formula & space group & system & theory & result \\
\hline
Ni$_{4}$PdPt$_{2}$ & #160 & treated as non-magnetic & HSE06 hybrid DFT & theoretical band gap 0.00 eV \\
Ni$_{6}$FeW & #123 & pressure: 5 GPa & DFT (PBEsol) & average DOS within approximately ±0.2 eV of the Fermi level 1.198 states/eV per atom; DOS spin polarization near E$_{F}$ -41.03 %; largest on-site spin moment 2.911 Bohr magnetons; magnetocrystalline anisotropy energy (positive for an easy axis) 0.066 meV atom⁻¹; MAE density (easy axis if positive) 0.967 MJ/m³; μ$_{orb}$ of the most magnetic element 0.070 Bohr magnetons \\